DFT results

Compound & Symmetry & Theory & Remark & E$_f$ [eV atom⁻¹] & experimental value \\
\hline
BaSeTe & Cc, No. 9 & PBEsol & - & -1.25 & - \\
STO & Amm2, No. 38 & PBE & - & -3.14 & SrTiO3 (cubic, Pm-3m): formation enthalpy -1670.7 kJ/mol (298 K) \\
Zn$_3$SeTe$_2$ & I$\bar{4}$m2, No. 119 & SevenNet-0 (machine-learned potential) & - & -0.55 & - \\
indium copper gallium oxide (InCuGa$_2$O$_4$) & P$\bar{6}$m2, No. 187 & SevenNet-l3i5+D3(BJ) (machine-learned potential) & - & -1.39 & - \\
Cu-Ga-Al compound CuGaAl & Fmmm, No. 69 & LDA & - & -0.12 & - \\
PZT 50/50 & P4mm, No. 99 & revPBE & doubtful: it includes the strain energy of another functional's geometry & -2.24 & - \\
tetragonal tungsten disilicide & - & PBEsol & doubtful: it includes the strain energy of another functional's geometry & -0.44 & formation enthalpy -94.1 kJ/mol (298 K) \\
WSO$_6$ & P6/mmm, No. 191 & LDA & - & -1.41 & - \\
Y3InC & Pm-3m & SCAN & doubtful: it includes the strain energy of another functional's geometry & -0.75 & - \\
Co3NiGeSi3 & R3 & PBE & - & -0.45 & - \\
Fe-Pt-Ni compound Fe$_5$Pt$_3$Ni$_2$ & P4/mmm, No. 123 & PET-OMat-S (machine-learned potential) & - & -0.14 & - \\
lead hafnium titanium oxide (Pb$_2$HfTiO$_6$) & P4mm, No. 99 & r2SCAN & doubtful: it includes the strain energy of another functional's geometry & -2.65 & - \\
indium gallium oxide (InGaO$_2$) & R3m, No. 160 & MACE-MPA-0 (machine-learned potential) & doubtful: it includes the strain energy of another functional's geometry & -1.41 & - \\
strontium calcium magnesium germanide (SrCa$_2$MgGe$_2$) & Pmn2$_1$, No. 31 & vdW-DF-cx & doubtful: it includes the strain energy of another functional's geometry & -0.53 & - \\
zirconium niobium silicide (ZrNbSi$_2$) & Immm, No. 71 & PET-OMat-S (machine-learned potential) & - & -0.45 & - \\
lanthanum yttrium scandium oxide (La$_2$YSc$_3$O$_9$) & P$\bar{3}$m1, No. 164 & PBE & - & -3.26 & - \\